Computed values

DFT (r2SCAN) gives Ta$_2$CN (space group I4$_1$/amd) a near-Fermi-level density of states (DOS, window half-width ≈ 0.2 eV) of 0.418 states/eV per atom and a relative energy vs. the P3m1 polymorph of -389.1 meV/atom.
MACE-MPA-0 (machine-learned potential) predicts that Zr3MnPd4 (space group P4/mmm) has a Voigt–Reuss–Hill shear modulus of 39.07 GPa, a VRH Young's modulus of 104.0 GPa, a C$_{11}$ of 120.2 GPa, a C$_{12}$ of 86.97 GPa, a C$_{13}$ of 82.12 GPa and a C$_{33}$ of 198.9 GPa.
DFT-PBEsol predicts that PdAu5In2 (space group Pmm2) has a near-Fermi-level density of states (DOS, window half-width ≈ 0.2 eV) of 0.315 states/eV per atom.
GFN1-xTB (tight binding) predicts that ordered PbS$_{0.2}$Se$_{0.8}$ (space group C2/m) has a lowest zone-centre optic mode frequency (negative when imaginary) of -59.55 1/cm.
DFT (r2SCAN) gives CoZnAl$_2$ (space group Cmcm) a magnetization M of 0.11 μB/atom.
DFT-PBEsol predicts that CoIrAl (space group F-43m) (spins up-up-down) has a calculated band gap of 0.00 eV.
DFT (r2SCAN) predicts that Ti$_2$WAl$_2$ (space group C2/m) (-1.2% biaxial strain in the (001) plane) has a V/N of 15.7 A^3/atom.
hybrid DFT (HSE06) gives Mn$_3$Co$_3$Ni$_2$ (space group Immm) (+3% biaxial strain in the (100) plane) a magnetization M of 2.12 μB/atom.
DFT (r2SCAN) gives Co$_2$Ag$_3$Al$_3$ (space group P4/mmm) a near-Fermi-level density of states (DOS, window half-width ≈ 0.2 eV) of 0.360 states/eV per atom, a spin polarization ratio near the Fermi energy of -19.76 % and a largest local magnetic moment (spin contribution) of 1.254 Bohr magnetons.
DFT (r2SCAN) predicts that SrBiFeZrO$_6$ (space group R3) (remark: not the ground state) has a V/N of 13.3 A^3/atom.
MS0 gives B2 TiAu (at 2.5 GPa) (remark: doubtful) a magnetization M of 0.54 μB/atom.
DFT-PBEsol predicts that Ti$_3$Ir (space group P4/mmm) has a near-Fermi-level density of states (DOS, window half-width ≈ 0.2 eV) of 1.511 states/eV per atom, an average electron speed at the Fermi level of 2.821 10⁵ m/s, a Voigt–Reuss–Hill shear modulus of 68.00 GPa, a VRH Young's modulus of 181.1 GPa, a relative energy vs. the Pm-3n polymorph of 56.38 meV/atom and a Poisson's ratio (Hill) of 0.332.